Calculated properties

## monoclinic HfTaSe2Te2 (C2/m), two-dimensional structure, 1 layer
optB88-vdW results
remark: doubtful: it includes the strain energy of another functional's geometry
formation energy from the elements: -0.72 eV atom⁻¹

## orthorhombic ZrMoGe (zirconium molybdenum germanide) (Pnma), (0 0 1) slab, 4.1 Å film
r²SCAN+SOC results
work function Φ: 4.28 eV